DFT results

[PET-OMat-S (machine-learned potential)] Ruddlesden–Popper O10Sr4Ti3, +1.6% uniaxial strain along [100], other dimensions held: elastic strain energy = 2.630 meV/atom, uniaxial normal stress (compression negative) = 3.966 GPa
[DFT (PBEsol)] tetragonal BaO6SrTi2 [I4mm, no. 107], -2% biaxial strain in the (100) plane: elastic strain energy = 10.01 meV/atom, mean in-plane normal stress in the tension-positive convention = -6.565 GPa
[DFT (PBEsol)] monoclinic CdMg2O3 [C2/m, no. 12], -0.75% biaxial strain in the (100) plane: elastic strain energy = 1.136 meV/atom, mean in-plane normal stress in the tension-positive convention = -2.106 GPa
[MACE-MPA-0 (machine-learned potential)] ferroelectric orthorhombic O2Zr, +2.4% uniaxial strain along [100], other dimensions held: elastic strain energy = 6.163 meV/atom, uniaxial normal stress (compression negative) = 6.364 GPa
[DFT (PBEsol)] rhombohedral Al2GaIn2P5 [R3m, no. 160], +3.6% uniaxial strain along [1-100]: elastic strain energy = 9.492 meV/atom, uniaxial normal stress (compression negative) = 3.825 GPa
[MACE-MPA-0 (machine-learned potential)] cubic MnNi3 [Pm-3m, no. 221], +1.6% biaxial strain in the (110) plane: elastic strain energy = 6.794 meV/atom, mean in-plane normal stress in the tension-positive convention = 5.811 GPa
[GFN1-xTB (tight binding)] monoclinic As2Ga3P [Cm, no. 8], +2% uniaxial strain along [010], other dimensions held: elastic strain energy = 3.000 meV/atom, uniaxial normal stress (compression negative) = 2.023 GPa
[Stillinger-Weber (force field)] hexagonal SZn [P63mc, no. 186], +2.25% shear strain between [1-100] and [0001]: elastic strain energy = 0.650 meV/atom, shear stress = 0.478 GPa
[PBE+D3(BJ)] trigonal Pt3S6Se2Ti [P3m1, no. 156], +1.2% biaxial strain in the (0001) plane: elastic strain energy = 3.048 meV/atom, mean in-plane normal stress in the tension-positive convention = 2.227 GPa
[rigid-ion Morse (force field)] cubic perovskite BaO3Ti, -1.6% biaxial strain in the (001) plane: elastic strain energy = 4.502 meV/atom, mean in-plane normal stress in the tension-positive convention = -3.601 GPa
[PET-MAD-S 1.6 (machine-learned potential)] hexagonal Ti5Zr [P-6m2, no. 187], +1% uniaxial strain along [11-20]: elastic strain energy = 0.128 meV/atom, uniaxial normal stress (compression negative) = 0.553 GPa
[EAM (force field)] rhombohedral Fe2Pt3 [R-3m, no. 166], -1.5% biaxial strain in the (0001) plane: elastic strain energy = 6.876 meV/atom, mean in-plane normal stress in the tension-positive convention = -5.445 GPa